BaSrCu2S2F2 in P4mm, neutral Cu monovacancy (V_Cu), 32-atom supercell; OFR2 (remark: doubtful); total magnetic moment per cell: 0.312 Bohr magnetons; maximum site-projected spin moment: 0.025 Bohr magnetons
Zn3AsCl3 in Pm, neutral antisite As on the Cl sublattice (As_Cl) (site 3 of 3), 28-atom supercell; vdW-DF-cx (remark: doubtful: the moment doesn't fit the electron count, so bands are partly filled on this k-mesh); total magnetic moment per cell: 1.631 Bohr magnetons; maximum site-projected spin moment: 0.907 Bohr magnetons
ilmenite zinc tin trioxide, Co-on-Zn substitution (Co_Zn), 25% Co substitution; DFT (LDA); total magnetic moment per cell: 3.046 Bohr magnetons; maximum site-projected spin moment: 2.514 Bohr magnetons
FeBi2 in I4/mcm, Cd-on-Bi substitution (Cd_Bi), 1 in every 16 substituted; DFT-PBEsol (remark: doubtful); total magnetic moment per cell: 18.55 Bohr magnetons
Ag2CuAsO4 in P1, H substituting for O (site 3 of 4), 1 in 16; AK13; total magnetic moment per cell: 1 Bohr magnetons; maximum site-projected spin moment: 0.585 Bohr magnetons
HfZrS2Se2 in P3m1, Cl-on-S substitution (Cl_S) (site 3 of 4), 1 in every 12 substituted; rVV10 (remark: doubtful: the moment doesn't fit the electron count, so bands are partly filled on this k-mesh); total magnetic moment per cell: 0.595 Bohr magnetons; maximum site-projected spin moment: 0.102 Bohr magnetons
Ti5Pt4NiGe5 in Cm, neutral Ti monovacancy (V_Ti) (site 3 of 5), 45-atom supercell; DFT (r2SCAN); total magnetic moment per cell: 2 Bohr magnetons; maximum site-projected spin moment: 0.143 Bohr magnetons
Na5NpO6 in C2/m, neutral Na monovacancy (V_Na) (site 2 of 3), 36-atom supercell; HLE17; total magnetic moment per cell: 1 Bohr magnetons; maximum site-projected spin moment: 0.156 Bohr magnetons
Cu3SbSe4 in I-42m, Mn substituting for Cu (site 2 of 2), 1 in 12; hybrid DFT (HSE06); total magnetic moment per cell: 4.986 Bohr magnetons; maximum site-projected spin moment: 4.468 Bohr magnetons
In4Ga3P6As in Imm2, neutral In monovacancy (V_In) (site 2 of 4), 28-atom supercell; DFT-PBEsol (remark: doubtful); total magnetic moment per cell: 0.990 Bohr magnetons
Be2CuGaSe4 in I-42m, Co substituting for Cu, 1 in 4; DFT-PBEsol; total magnetic moment per cell: 1.999 Bohr magnetons; maximum site-projected spin moment: 1.670 Bohr magnetons
Ca5CoO6 in C2/m, neutral native Ca interstitial (Ca_i), 36-atom supercell; SOGGA11; total magnetic moment per cell: 7 Bohr magnetons; maximum site-projected spin moment: 2.462 Bohr magnetons
In3Ga4AlSb8 in Cm, neutral antisite Sb on the In sublattice (Sb_In) (site 1 of 3), 48-atom supercell; LAK (remark: doubtful: the moment doesn't fit the electron count, so bands are partly filled on this k-mesh); total magnetic moment per cell: 0.844 Bohr magnetons; maximum site-projected spin moment: 0.149 Bohr magnetons
CeIrIn5 in P4/mmm, Ga-on-In substitution (Ga_In) (12-fold site), 1 in every 20 substituted; DFT-PBEsol (remark: doubtful); total magnetic moment per cell: 2.835 Bohr magnetons
InGa6AlN8 in F-43m, neutral Ga vacancy, 32-atom cell; DFT (LDA) (remark: doubtful: the moment doesn't fit the electron count, so bands are partly filled on this k-mesh); total magnetic moment per cell: 0.667 Bohr magnetons; maximum site-projected spin moment: 0.126 Bohr magnetons
LaCoN3 in P-1, neutral Co monovacancy (V_Co), 30-atom supercell; PBEsol+SOC; total magnetic moment per cell: 0.999 Bohr magnetons; maximum site-projected spin moment: 0.870 Bohr magnetons; maximum magnitude of the site-projected orbital moment: 0.055 Bohr magnetons